Computed values

Crystal; Space group; Case; Functional; Remark; E_f [eV/atom]; experimental value
Ge3N4; #220; -; DFT-r2SCAN; doubtful: it includes the strain energy of another functional's geometry; -0.1; Ge3N4 (phase not stated): formation enthalpy = -15.7 kcal/mol (298 K)
GaAl2AsSb2; P3m1; -; DFT (LDA); -; -0.2; -
ordered Sb0.5P1.5Al; #156; -; PET-MAD-S 1.6 (machine-learned potential); -; -0.3; -
ReTe2; P-3m1; -; DFT-PBE; doubtful: it includes the strain energy of another functional's geometry; 0.4; -
Co2GeNi2Si3; #6; -; DFT-r2SCAN; doubtful: it includes the strain energy of another functional's geometry; -0.4; -
CdO2Sn; #99; -; rev-vdW-DF2; -; -1.1; -
CaGe4LaPd4; #12; -; DFT-PBE; doubtful: it includes the strain energy of another functional's geometry; -0.7; -
O5TaV; #6; -; DFT (LDA); -; -2.8; -
AlN8O6Si6Y3; #8; -; DFT-PBEsol; -; -2.0; -
HfMo2N3; #164; -; SevenNet-0 (machine-learned potential); doubtful: it relaxed to a cell whose proportions differ from the given one's by over 8%; -0.8; -
AgGaS4Zn2; #31; -; DFT-PBEsol; -; -0.7; -
CNTi2; #8; -; DFT-r2SCAN; -; -1.6; -
Al4S2SeTe; #42; -; MACE-MPA-0 (machine-learned potential); doubtful: it relaxed to a cell whose proportions differ from the given one's by over 8%; -0.4; -
Al6PdZn; #47; -; DFT-PBE; -; -0.2; -
Sn5C4Ge; R3m; -; DFT-PBE; -; 0.8; -
ordered Ta0.5Nb0.5N; #187; -; DFT-PBEsol; -; -1.4; -
CoCu4Ru; #123; -; SevenNet-0 (machine-learned potential); doubtful: it relaxed to a cell whose proportions differ from the given one's by over 8%; 0.7; -
Ga3NdV; #194; -; DFT-PBE; -; -0.4; -
GePt6Si2; #174; -; PET-OMat-S (machine-learned potential); -; -0.5; -
HfO2PbS; #123; -; DFT-PBEsol; -; -2.1; -
B2C6Fe6Ta7; #175; -; DFT-PBE; -; -0.1; -
AsBPSb; #160; -; PET-OMAD-S (machine-learned potential); -; 0.2; -
epsilon-NNb; -; -; RPBE; doubtful: it includes the strain energy of another functional's geometry; -1.0; NNb (phase not stated): formation enthalpy = -56.2 kcal/mol (298 K)
FeSi; #194; -; LAK; doubtful: it includes the strain energy of another functional's geometry; 0.6; FeSi (P213): formation enthalpy = -0.418 eV/atom (298 K)
AgAuSn3; #5; -; PBE+D3(BJ); doubtful: it includes the strain energy of another functional's geometry; 0.0; -
ordered Mg0.4Hg0.6Te; #44; -; MACE-MPA-0 (machine-learned potential); -; -0.5; -
CoIrMnNi5; #47; -; DFT-PBEsol; -; 0.0; -
ScGe2SbSe5; P3m1; -; LDA+SOC; doubtful: it includes the strain energy of another functional's geometry; -0.6; -
SnSi4C5; P3m1; -; rSCAN; doubtful: it includes the strain energy of another functional's geometry; 0.0; -
Br4Ca4Ge; #215; -; DFT-PBE; -; -1.5; -
AsIn3P2; #119; -; DFT-r2SCAN; -; -0.4; -
O6Pb2TiZr; #123; started as Cmmm; SevenNet-l3i5 (machine-learned potential); -; -2.3; -